Simulation summary

Formula & Symmetry & System & Functional & Remark & Hole effective mass m$_{h}$* harmonically averaged over directions [mₑ] \\
\hline
CaTi$_{2}$GeO$_{6}$ & Fm-3m, #225 & at a pressure of 9 GPa & DFT (PBEsol) & doubtful & 1.224 \\